DFT results

When hafnium molybdenum sulfide (Hf₄MoS) (space group C2/m, #12) is calculated with r2SCAN meta-GGA, the CIELAB lightness L* is 78, the a* is -1, the colour coordinate b* is 3 and the C*ab is 3.
When zirconium tantalum selenide (ZrTaSe₄) (space group P2/m, #10) is calculated with r2SCAN+rVV10, the CIELAB lightness L* is 68, the a* is -1, the colour coordinate b* is 16 and the C*ab is 16.
When PdTeSe4 (space group C2/m) is calculated with r2SCAN+rVV10, the CIELAB lightness L* is 80, the a* is -2, the colour coordinate b* is -3 and the C*ab is 4.
We ran r2SCAN meta-GGA on magnesium iridium silicide (Mg₂Ir₂Si) (space group Immm, #71) and found that its CIELAB lightness L* is 72, its a* is 0.00, its colour coordinate b* is 4 and its C*ab is 4.
We ran r2SCAN meta-GGA on intermetallic Ca₃Pt₄Cd₈ (space group Fm3̄m, #225) and found that its CIELAB lightness L* is 83, its a* is -1, its colour coordinate b* is 16 and its C*ab is 16.
When La3Ni2RhSn3 (space group P-62m) is calculated with r2SCAN meta-GGA, the CIELAB lightness L* is 77, the a* is 2, the colour coordinate b* is -1 and the C*ab is 2.
We ran r2SCAN meta-GGA on intermetallic Zr₃TiRh₂ (space group P4mm, #99) and found that its CIELAB lightness L* is 82, its a* is 0.00, its colour coordinate b* is 4 and its C*ab is 4.
When SrIr₂GeSi (space group I4mm, #107) is calculated with r2SCAN meta-GGA, the CIELAB lightness L* is 70, the a* is -1, the colour coordinate b* is 6 and the C*ab is 6.
When yttrium scandium oxide (YScO₂) (space group R3̄m, #166) is calculated with r2SCAN meta-GGA, the CIELAB lightness L* is 76, the a* is -9, the colour coordinate b* is 21 and the C*ab is 23.
When intermetallic Ba₂Au₂Bi₃ (space group C2/m, #12) is calculated with r2SCAN+rVV10, the CIELAB lightness L* is 78, the a* is 0.00, the colour coordinate b* is 4 and the C*ab is 4.
We ran r2SCAN meta-GGA on TaBe12 (space group I4/mmm) and found that its CIELAB lightness L* is 77, its a* is -2, its colour coordinate b* is 7 and its C*ab is 7.
We ran r2SCAN meta-GGA on intermetallic Sr₂Ni₅Zn₁₂ (space group R3̄m, #166) and found that its CIELAB lightness L* is 79, its a* is 5, its colour coordinate b* is 0.00 and its C*ab is 5.
We ran r2SCAN+rVV10 on La₆SbSe₃S₂ (space group C2/m, #12) and found that its CIELAB lightness L* is 51, its a* is -7, its colour coordinate b* is -5 and its C*ab is 9.
When MgHfRh2 (space group Fm-3m) is calculated with r2SCAN meta-GGA, the CIELAB lightness L* is 69, the a* is 20, the colour coordinate b* is -4 and the C*ab is 21.
When intermetallic Ti₃Ir₄In (space group P4/mmm, #123) is calculated with r2SCAN meta-GGA, the CIELAB lightness L* is 79, the a* is -3, the colour coordinate b* is -3 and the C*ab is 5.
When molybdenum platinum germanide (Mo₆PtGe) (space group Pm3̄, #200) is calculated with r2SCAN meta-GGA, the CIELAB lightness L* is 85, the a* is -1, the colour coordinate b* is 3 and the C*ab is 3.